First-principles data

## hafnium niobium carbide (Hf2NbC2) (space group C2/c), (010) face
DFT (r2SCAN) results
surface energy: 2.73 J/m²

## TiV3Ni12 intermetallic (space group P4/mmm)
DFT (r2SCAN) results
spin polarisation of the current, negative for the minority spin: 0.00 %
lowest plasma frequency of any direction: 3.54 eV
highest plasma frequency of any direction: 3.85 eV
resistivity times mean free path: 12.7 10⁻¹⁶ Ω m²
resistivity times mean free path, along the best axis: 11.5 10⁻¹⁶ Ω m²
resistivity times mean free path, along the worst axis: 13.4 10⁻¹⁶ Ω m²

## Bi8Ge3O18 (space group P1)
DFT (r2SCAN) results
bulk modulus: 34 GPa

## BaSiF6 (space group R-3m)
DFT (r2SCAN) results
shear modulus: 29 GPa
Young's modulus: 75 GPa

## YAg3Si2O7 (space group P6_3/m)
DFT (r2SCAN) results
bulk modulus: 106 GPa

## LiInHfTeSe6 (space group C2)
r²SCAN+rVV10 results
net moment: 0.00 μB per atom

## HfAs2O7 (space group C2/c)
DFT (r2SCAN) results
net moment: 0.00 μB per atom

## ruthenium silicide (Ru5Si4) (space group Pnma), (001) face
DFT (r2SCAN) results
surface energy: 2.34 J/m²

## ZnInGaON2 (space group Cc)
DFT (r2SCAN) results
calculated band gap: 1.05 eV

## ordered AgInSe0.5S1.5(110) slab (space group C2)
r²SCAN+rVV10 results
surface energy: 0.52 J/m²

## silver bismuth sulfide (AgBiS2) (space group P4/mmm)
r²SCAN+rVV10 results
bulk modulus: 78 GPa

## Zr3SiC2 (space group P6_3/mmc)
DFT (r2SCAN) results
bulk modulus: 176 GPa

## bismuth selenide (Bi5Se8) (space group R-3m), (0001) face
r²SCAN+rVV10 results
surface energy: 0.15 J/m²

## strontium beryllium fluoride (SrBeF4) (space group P2_1/c), (021) face
DFT (r2SCAN) results
surface energy: 0.51 J/m²

## nickel tantalum silicide (Ni2TaSi) (space group P6_3/mmc), (10-13) face, spin-restricted
DFT-PBEsol results
work function: 4.68 eV

## KY2AgO5 (space group P4/mbm), neutral O vacancy, O-rich
DFT (r2SCAN) results
defect formation energy: 1.72 eV

## bismuth tin sulfide (Bi2Sn2S5) (space group P-3m1)
the study of doping limits (r²SCAN+rVV10, against HSE06's band edges) results
p-type doping limit above the valence-band top: 0.52 eV
n-type doping limit below the conduction-band bottom: 0.44 eV

## LiMoIn26P26 (space group R3m)
r²SCAN+rVV10 results
bulk modulus: 67 GPa

## CdTi4(AsO4)6 (space group P-1)
DD-r²SCANH with spin-orbit coupling results
calculated band gap: 5.58 eV

## Zr4W3Re5 intermetallic (space group R-3m), (02-21) face
DFT (r2SCAN) results
work function: 3.05 eV

## Na3Zr12C8O8 (space group R-3m)
DFT-PBEsol results
shear modulus: 90 GPa
Young's modulus: 221 GPa

## AgAlP2S6 (space group P2_1)
r²SCAN+rVV10 results
exfoliation energy: 16.3 meV/Å²

## Sr2GaAl (space group P63/mmc), (0001) surface
r²SCAN+rVV10 results
surface energy: 0.41 J/m²

## YBi3(AsO4)4 (space group P-4)
DFT (r2SCAN) results
electronic permittivity by r2SCAN: 4.64

## copper nickel vanadium oxide (CuNiVO4) (space group Imma)
r²SCAN+U results
shear modulus: 48 GPa
Young's modulus: 131 GPa

## Li6Nb5WOF35(001) slab (space group P1)
r²SCAN+rVV10 results
semilocal electron affinity: 6.74 eV
semilocal ionisation energy: 8.69 eV

## gold thorium nitride (AuThN) (space group P4/nmm)
DFT (r2SCAN) results
bulk modulus: 95 GPa

## CoPtP (space group P4/nmm)
DFT (r2SCAN) results
bulk modulus: 212 GPa

## zirconium niobium germanide (Zr2NbGe2) (space group Immm), (121) face
DFT (r2SCAN) results
surface energy: 1.63 J/m²

## sodium cerium oxide (Na2CeO3) (space group C2/m), (10-1) face
DFT (r2SCAN) results
ionization potential: 4.55 eV

## Zr5Pt2In4 intermetallic (space group Pbam), (100) face
DFT (r2SCAN) results
surface energy: 1.57 J/m²

## Mg3Zn16AlO(OH)20F19(101) slab (space group P1)
DFT (r2SCAN) results
surface energy: 0.70 J/m²